DFT results

* amorphous SiO2 with 4.1 OH per nm², reaction [C2H3O2]* + Ru(acac)3 → acac* + [C2H3O2]Ru(acac)2 (Ru(acac)3 = tris(acetylacetonato)ruthenium) at a full inhibitor layer of acetic acid (bound by AcOH + OH* → C2H3O2* + H2O; 3.4 per nm²), less one molecule per cell,, 1.45 nm² cell, gas at 10 Pa: transition-state theory on r²SCAN+rVV10 (remark: not checked against measurements; crowded by its periodic images; one patch of a glass that a learned potential made; the slab has a lower form; with estimated vibrations) log10 of the net rate per site in s⁻¹ at 150 °C, for this reaction in the absence of competing ones -18.9, log10 of the net rate per site in s⁻¹ at 250 °C, for this reaction in the absence of competing ones -16.2, log10 of the net rate per site in s⁻¹ at 350 °C, for this reaction in the absence of competing ones -14.4
* amorphous HfO2 with 6.7 OH per nm², reaction Hf(NMe2)4 → HfC8H24N4(H)* (in which the surface's O-H bond parts, with what it took from the surface in brackets; Hf(NMe2)4 = tetrakis(dimethylamido)hafnium) at a full inhibitor layer of methanethiol (bound by MeSH + OH* → CH3S* + H2O; 3.3 per nm²), 1.19 nm² cell, gas at 10 Pa: transition-state theory on HSE06-D3(BJ)//r²SCAN+rVV10 (remark: not checked against measurements; from a constrained structure, not a true saddle; one patch of a glass that a learned potential made; the product can fall back, so it assumes a further step that takes 1 s; with estimated vibrations) log10 of the net rate per site in s⁻¹ at 150 °C, for this reaction in the absence of competing ones -1.2, log10 of the net rate per site in s⁻¹ at 250 °C, for this reaction in the absence of competing ones -5.0, log10 of the net rate per site in s⁻¹ at 350 °C, for this reaction in the absence of competing ones -7.5